DFT results

TaMo2N3 (R32); DFT (LDA) (remark: doubtful: it includes the strain energy of another functional's geometry); ΔH_mix relative to MoN (P-6m2) and TaN (P-6m2) -4.500 meV/atom